When BiCu4Sn in F-43m, cubic is calculated with PET-MAD-S 1.6 (machine-learned potential), the speed of sound (longitudinal, polycrystalline) is 3.381 km s⁻¹, the polycrystalline shear wave velocity is 1.280 km s⁻¹ and the Debye temperature from elastic constants is 170.8 K.